At the PBEsol level, Al5B2P7 [Imm2] (+1.5% biaxial strain in the (001) plane) shows a maximum first-shell bond length around boron of 2.135 Å and an ε⊥ (normal to the (001) plane) of -1.263 %.
At the PBE level, cobalt monoboride [Cmcm, No. 63] shows a maximum first-shell bond length around boron of 2.139 Å.
According to rev-vdW-DF2, AlB₂P₃ [Cmcm, No. 63] (at 1.5 GPa) has a maximum first-shell bond length around boron of 1.907 Å and a change in cell volume of -5.080 %.
At the PBEsol level, B₄As₃Sb [Cm, No. 8] (-2% biaxial strain in the (001) plane) shows a maximum first-shell bond length around boron of 2.213 Å and an ε⊥ (normal to the (001) plane) of 0.895 %.
According to PBE, CoNi3B2 [C2] (-2.4% biaxial strain in the (100) plane) has a maximum first-shell bond length around boron of 2.167 Å and an ε⊥ (normal to the (100) plane) of 2.620 %.
According to PBE, manganese aluminum boride MAB phase [Cmmm, No. 65] (-2.4% uniaxial strain along [100]) has a maximum first-shell bond length around boron of 1.733 Å and a strain averaged over the two transverse directions of 0.912 %.
According to PBE+D3(BJ), GaB₇N₄P₄ [Pmm2, No. 25] (at 3 GPa) has a maximum first-shell bond length around boron of 1.771 Å and a change in cell volume of -7.708 %.
At the PBEsol level, HfTiB2 [Pmc21] (-2% uniaxial strain along [100]) shows a maximum first-shell bond length around boron of 1.805 Å and a strain averaged over the two transverse directions of 0.329 %.
According to PBEsol, FeCo₂NiB₂ [Fmm2, No. 42] (-3% biaxial strain in the (100) plane) has a maximum first-shell bond length around boron of 2.155 Å and an ε⊥ (normal to the (100) plane) of 3.596 %.
At the PBEsol level, Y2FeCo3B4 [C222] (+1.2% uniaxial strain along [001]) shows a maximum first-shell bond length around boron of 1.999 Å and a strain averaged over the two transverse directions of -0.251 %.
At the PBE level, ferruccite (sodium fluoroborate) (-1% biaxial strain in the (001) plane) shows a maximum first-shell bond length around boron of 1.418 Å and an ε⊥ (normal to the (001) plane) of 0.327 %.
At the PBEsol level, LaBO3 [Pnma] (at 6 GPa) shows a maximum first-shell bond length around boron of 1.373 Å and a change in cell volume of -4.988 %.
At the r2SCAN level, β-tungsten monoboride [Cmcm, No. 63] shows a maximum first-shell bond length around boron of 1.864 Å.
At the PBE level, β-FeB [Pnma] (-2% biaxial strain in the (001) plane) shows a maximum first-shell bond length around boron of 1.776 Å and an ε⊥ (normal to the (001) plane) of 1.724 %.
At the PBE level, MnCoB₂ [Pmn2₁, No. 31] (-1.2% uniaxial strain along [001]) shows a maximum first-shell bond length around boron of 1.821 Å and a strain averaged over the two transverse directions of 0.364 %.
At the PBEsol level, MoFe₂B₄ [Immm, No. 71] (-0.5% uniaxial strain along [010]) shows a maximum first-shell bond length around boron of 2.060 Å and a strain averaged over the two transverse directions of 0.170 %.